Simulation summary

We ran r2SCAN on GdAgTe2 (P-421m) (remark: doubtful: it includes the strain energy of another functional's geometry) and found that its formation enthalpy is -1.1 eV/atom.

When CuNiSb (P4/nmm) is calculated with r2SCAN, the formation enthalpy is -0.1 eV/atom.

When SrCa2NP (P4/mmm) is calculated with LDA, the formation enthalpy is -1.1 eV/atom.

We ran LDA on LuFeNO (P4/mmm) (remark: doubtful: it includes the strain energy of another functional's geometry) and found that its formation enthalpy is -1.6 eV/atom.

We ran r2SCAN+rVV10 on ScHfRuCo (F-43m) and found that its formation enthalpy is -0.5 eV/atom.

We ran r2SCAN+SOC on K2PdCl3Br (Amm2) and found that its formation enthalpy is -1.6 eV/atom.

We ran LAK on Sc2HfNbGe2 (P-4m2) and found that its formation enthalpy is -0.6 eV/atom.

We ran mBEEF on NbPdGa (P63/mmc) and found that its formation enthalpy is -0.5 eV/atom.

When Ti2MoVN4 (P3m1) is calculated with MACE-MPA-0 (machine-learned potential), the formation enthalpy is -1.1 eV/atom.

We ran AM05 on Pd2AgZn (P4/mmm) and found that its formation enthalpy is -0.4 eV/atom.

When Ba2InRh3O8 (R3m) is calculated with r2SCAN, the formation enthalpy is -1.6 eV/atom.

We ran PBEsol on ordered Mg0.4Zn0.6S0.2Te0.8 (R3m) and found that its formation enthalpy is -0.6 eV/atom.

We ran MS0 on Sc2AgSi2 (P4/mbm) and found that its formation enthalpy is -0.6 eV/atom.

We ran LDA on ordered CaZr0.5Ti0.5O3 (C2/m) (remark: doubtful: it includes the strain energy of another functional's geometry) and found that its formation enthalpy is -3.6 eV/atom.

When Ge5Sn (P21) is calculated with PET-OMat-S (machine-learned potential), the formation enthalpy is 0.1 eV/atom.

When B4CO4 (I-4) is calculated with r2SCAN, the formation enthalpy is -1.8 eV/atom.

We ran MACE-MPA-0 (machine-learned potential) on CuSi2 (Fm-3m) and found that its formation enthalpy is 0.2 eV/atom.

We ran PET-OMat-S (machine-learned potential) on Na2AgTlBr6 (R3) and found that its formation enthalpy is -1.0 eV/atom.

When Li5AuO4 (C2/m) is calculated with MACE-MPA-0+D3(BJ) (machine-learned potential), the formation enthalpy is -1.7 eV/atom.

We ran MS-PBEl on SrHg2Mg2 (I4/mmm) and found that its formation enthalpy is -0.5 eV/atom.

When CrFe2Ir9 (P-3m1) is calculated with HSE06, the formation enthalpy is -0.2 eV/atom.

We ran HSE06 on Ba2ZrSnO6 (P4/mmm) and found that its formation enthalpy is -2.8 eV/atom.

When ZrWB4 (Immm) is calculated with RPA@PBEsol (remark: doubtful: it includes the strain energy of another functional's geometry), the formation enthalpy is -0.6 eV/atom.

When BaPtGa3 (I4mm) is calculated with r2SCAN+SOC, the formation enthalpy is -0.7 eV/atom.